DFT results

At the r2SCAN+rVV10 level, a surface Ti atom (bonded to H and 8 Si, and to C and Al of the adsorbate; 0.1 Å above the adsorbate-free surface's top heavy atom) beside intact adsorbed AlEt3 on pristine C54 TiSi2(001) (surface concentration Γ = 0.64 nm⁻²) (remark: the thin slab distorts; the surface is metastable, as it has a lower form) shows a titanium–hydrogen bond length of 2.06 Å, a distance from Ti to its nearest bonded Si neighbour of 2.60 Å, a distance from Ti to its farthest bonded Si neighbor of 2.98 Å, a Ti(surface)-C(adsorbate) bond distance of 2.46 Å and a Ti(surface)-Al(adsorbate) bond distance of 2.97 Å.